Crystal; Space group; Method; Formation enthalpy [eV atom⁻¹]
NiSrGe2; Cmcm; r2SCAN; -0.5
Au5Ag4; I4/mmm; r2SCAN; -0.1
Co2Tl2KF7; C2; r²SCAN+U; -2.4
RuBiBa2O6; P63/mmc; r2SCAN; -2.0